Calculated properties

At the DFT-LDA level, layered hexagonal (held flat) Al0.75Sc0.25N with La on 8.33% of the cation sites (clamped to the wurtzite phase's (0001) plane at 0% biaxial strain, one quasi-random Al32Sc12La4N48 cell) (remark: not checked against measurements) shows an energy relative to the wurtzite film of 300.0 meV per formula unit.

According to one-shot HSE06 on r²SCAN+rVV10 orbitals and geometries, a free-standing (11-20) film of 10 cation layers cut from wurtzite (P63mc) GaN (at -2% biaxial strain, bare) (remark: not checked against measurements) has a specific surface energy (mean of both faces, relative to the equally strained crystal) of 2.0 J/m2, an energy relative to the bulk wurtzite (P63mc) phase without strain of 360.3 meV per cation and an energy of the equally strained crystal that it was cut from relative to the bulk wurtzite (P63mc) phase without strain of 21.5 meV per cation.

At the HSE06 on r²SCAN+rVV10 geometries level, a stack of α-In2Se3-type In2S3 (fourfold side down), α-In2Se3-type In2S3 (fourfold side down) and α-In2Se3-type In2S3 (fourfold side up) (bottom to top) in AbBcA BcCaB CbAaC stacking (stacking sequence read from the bottom up, capital letters denote anions) (remark: not checked against measurements) shows an energy of the top of the valence band measured from the vacuum level on the upper side, at 0.39 of the distance from Γ to K of -5.995 eV, a layer-resolved VBM weight (layer 1, numbered bottom to top) of 0.00 %, a layer-resolved VBM weight (layer 2, numbered bottom to top) of 50 %, a layer-resolved VBM weight (layer 3, numbered bottom to top) of 50 %, an E_CBM(Γ) − E_vac (top side) of -5.650 eV and a fraction of the CBM probability density in layer 1 from the bottom of 97 %.

At the RPBE//r²SCAN+rVV10 level, a full inhibitor layer of benzenethiol (bound by PhSH → C6H5* + S* + ½ H2) on clean (110) facet of W (1.48 nm² surface unit cell, packing density 2.0 molecules/nm²) (remark: r2SCAN+rVV10 missed its lab check on layers' densities and losses; the first product reacted further; this form may be reached only by further steps) shows an average energy change of the reaction per molecule of -3.08 eV and a reaction energy for refilling the vacancy left by the most weakly bound molecule of -2.17 eV.

At the ωB97M-V/C-PCM//B3LYP-D4 with no outer waters and a literature proton hydration energy level, [PdCl(H2O)3]⁺(aq) = [PdCl(OH)(H2O)2](aq) + H⁺(aq) (remark: the same calculation in ωB97M-V/SMD missed its lab check) shows an acidity constant pK_a at 25 °C of -2.4.

At the r²SCAN+rVV10 level, the removal of one surface atom as H2O(g) on initially bare rutile TiO2(110), after adsorbing 1.7 HBr per nm² (1.15 nm² cell) (remark: not checked against measurements; an upper bound; sensitive to the slab's thickness) shows an energy required for removal at the least strongly held site found, any ligands being taken from the surface of 3.18 eV.

At the GGA-PBEsol level, the P21/c monoclinic phase of Hf0.5Zr0.5O2 with Sn dopants occupying 6.25% of cation sites (coherent with the (001) plane of the polar phase at -2% biaxial strain, in its own most stable orientation, one SQS supercell (Hf15Zr15Sn2O64)) (remark: not checked against measurements) shows a calculated energy band gap (counting any defect levels) of 3.6 eV.

At the rev-vdW-DF2 level, the decomposition of surface-bound Al(C2H5)2(CH3O) to surface-bound Al(C2H5)(CH3O) and C2H5 on aluminum-terminated Al3Ta(110) (remark: this method puts whole depositions too far uphill) shows a surface reaction energy ΔE, each adsorbate in its own cell of 0.17 eV.

According to r²SCAN, an O atom (bonded to 2 In and 2 Zn; 3.16 Å from the defect) at interstitial H (charge -1; as H on metal; nearest metals Zn at 1.7 Å, Zn at 1.9 Å, In at 2.2 Å, Zn at 2.7 Å and Ga at 3.5 Å) in amorphous indium gallium zinc oxide with an atomic ratio of In:Ga:Zn = 1:1:2 (remark: not checked against measurements; a learned potential made the glass; usually not the lowest form at this charge; without the cell's charged background, about 0.2 eV higher per unit of positive charge; with the core hole its sign may differ) has an initial-state ΔBE(O 1s) vs. the O mean in the defect-free film of 0.31 eV and an initial-state O 1s core-level shift (CLS) from the same atom's binding energy in the pristine structure of -0.19 eV.

According to r²SCAN, an In atom (bonded to 5 O; 3.89 Å from the defect) at an O vacancy holding one H (charge +1; as H on metal; the missing O was bonded to 1 Ga and 2 Zn; nearest metals Ga at 1.7 Å, Zn at 2.0 Å, Ga at 3.0 Å, Zn at 3.1 Å and Ga at 3.7 Å) in amorphous InGaZnO4 of low density (5.53 g/cm³) (remark: not checked against measurements; a learned potential made the glass; without the cell's charged background, about 0.2 eV higher per unit of positive charge; with the core hole its sign may differ) has an initial-state ΔBE(In 1s) vs. the In mean in the defect-free film of 0.39 eV and an initial-state In 1s core-level shift (CLS) from the same atom's binding energy in the pristine structure of 0.06 eV.

According to HSE, Ca on Si's site in 4H-SiC [P63mc] (in its lowest form at each charge) (remark: not checked against measurements) has a V_rel (q = -2, EF = VBM) of 15.0 Å^3, a V_rel (q = -2, EF = CBM) of 14.3 Å^3, a formation energy shift per percent of tensile biaxial (001) strain, q = -2, at EF = EV of -382 meV/% and a first derivative of the defect formation energy with respect to tensile strain, [100] uniaxial stress, q = -2, Fermi level pinned at the top of the valence band of -151 meV/%.

According to harmonic transition-state theory on r²SCAN+rVV10//rev-vdW-DF2, the TiSi(210) surface reaction SiI3* → SiI2* + I* (Si-terminated slab, cell edges b < c < a) (remark: the same calculation in rev-vdW-DF2 missed its lab check on barriers; a bond is so stretched that an adsorbate may be little more than its pieces; further bonds break past the saddle) has a log10 of the backward rate constant in site⁻¹ s⁻¹ at 300 °C and unit coverages of 7.8.

According to PBE0-D3(BJ)//ωB97X-D3(BJ), the WF4(OH) + F⁻ channel of DEA to gaseous WF5(OH) (remark: not checked against measurements) has a thermochemical onset at 0 K of 1.49 eV.

At the r²SCAN on HSE06 geometries level, a substitutional chlorine dopant in carbon (C) [Fd-3m] (charge +2, spin 1/2, about C3v symmetry, nucleus: Cl with 4 C at 1.73 to 2.05 Å, part of the defect, 2.05 Å from the atom with the most spin) (remark: the isotropic part lacks core polarization; in a test radical the isotropic part was over 25% off the all-electron value) shows a Fermi contact term for ³⁵Cl of 77.7 MHz and a b(³⁵Cl) (with A∥ = a + 2b) of 27.0 MHz.

At the r²SCAN+rVV10 level, the reaction Si-CH3 + H2O → Si-OH + CH4 of one molecule with one Si-CH3 bond in carbon-doped oxide (SiCOH) with one CH3 per Si (amorphous Si22C22O33H66 model) (transition state of attack on Si bonded to 3 O and 1 C, at one 1.84 Å bond chosen for a low-energy TS, the leaving C linked to 3 H and 1 Si with angles of 111°, 111° and 112° to that bond) (remark: the glass is a bond-switching model) shows a net charge on the attacked Si by Bader partitioning of 3.20 e, a QTAIM charge of the leaving C atom of -0.55 e, a Bader charge of the oxygen from the molecule of -1.42 e and a QTAIM charge of the transferred H atom of 0.58 e.

According to ωB97M-V//ωB97X-D3(BJ), the IrH2 + H⁻ channel of DEA to gaseous IrH3 (remark: not checked against measurements) has a thermochemical onset at 0 K of 2.34 eV.

According to RPBE//rev-vdW-DF2, fluorine transfer from adsorbed Al(N(CH3)2)F to the Al-terminated Al3Ti(110) surface leaving adsorbed Al(N(CH3)2) has an intrinsic activation energy of the surface step, from the adsorbed reactant of 1.04 eV.

At the transition-state theory on optB88-vdW//r²SCAN+rVV10 level, butanethiol adsorbed on methylated a-SiO2 slab modeling SiOCH, bearing 2.8 Si-CH3 groups and 1.4 OH groups per nm² (A = 1.45 nm² per cell) (remark: not checked against measurements; one patch of a glass that a learned potential made; the slab may have a lower form) shows an Arrhenius activation energy Ea,des for desorption of the intact molecule, T = 250 °C of 0.85 eV, a log10 k_des (k_des in s⁻¹) for desorption of the intact molecule at 150 °C of 6.8, a log10 k_des (k_des in s⁻¹) for desorption of the intact molecule at 250 °C of 8.8, a log10 k_des (k_des in s⁻¹) for desorption of the intact molecule at 350 °C of 10.1 and a log10 k_des (k_des in s⁻¹) for desorption of the intact molecule at 450 °C of 11.0.

According to RPBE//rev-vdW-DF2, the decomposition of surface-bound CH3C(O)NCH to surface-bound CH3C(O)NC and hydrogen adatom on Ru(0001) has an intrinsic activation energy of the surface step, from the adsorbed reactant of 0.38 eV.

At the PBEsol ΔSCF on r²SCAN+rVV10 geometries level, a C atom (bonded to H, O and 2 C; one of 4 alike) of intact adsorbed Hf(OiPr)4 on β-Si3N4(0001) with 6.0 NH2 and 6.0 NH per nm² (coverage 0.67 per nm²) (remark: not checked against measurements) shows a core-level C 1s binding-energy shift (relative to C bonded to H, O and 2 C in gaseous Hf(OiPr)4) of -1.32 eV.

At the LAK + Boltzmann transport with a constant mean free path level, Chevrel-phase Mo6AgS8 (r2SCAN lattice parameters and atomic positions) (remark: not checked against measurements) shows a transverse ordinary magnetoresistance Δρ/ρ0 (three-axis mean, B × mean free path = 100 T·nm) of 2.4 %, a transverse ordinary magnetoresistance Δρ/ρ0 (three-axis mean, B × mean free path = 1000 T·nm) of 47 %, a three-axis-averaged longitudinal orbital magnetoresistance at Bλ = 100 T·nm of 1.5 % and a three-axis-averaged longitudinal orbital magnetoresistance at Bλ = 1000 T·nm of 27 %.

At the transition-state theory on optB88-vdW//r²SCAN+rVV10 level, benzoic acid adsorbed on amorphous HfO2 surface with an OH density of 6.7 nm⁻² (A = 1.19 nm² per cell) (remark: not checked against measurements; one patch of a glass that a learned potential made) shows an Arrhenius activation energy Ea,des for desorption of the intact molecule, T = 250 °C of 1.67 eV, a log10 k_des (k_des in s⁻¹) for desorption of the intact molecule at 150 °C of -1.3, a log10 k_des (k_des in s⁻¹) for desorption of the intact molecule at 250 °C of 2.5, a log10 k_des (k_des in s⁻¹) for desorption of the intact molecule at 350 °C of 5.1 and a log10 k_des (k_des in s⁻¹) for desorption of the intact molecule at 450 °C of 6.9.

At the optB88-vdW//rev-vdW-DF2 level, the surface reaction CH3CHO(ads) + O(ads) → CH3CO(ads) + OH(ads) on Mo(110) (remark: the same calculation in rev-vdW-DF2 missed its lab check; a lower path, on which other bonds change too, may exist) shows an energy barrier measured from the isolated adsorbed reactants of 1.58 eV.

According to r²SCAN with HSE06 band edges, tantalum at an interstitial site in zincblende Ge0.5Si0.5 (remark: a lower state may be missing; such peaks were too low in GaN) has a peak emission energy Eem for electron capture at charge +1 (if radiative) of 0.47 eV.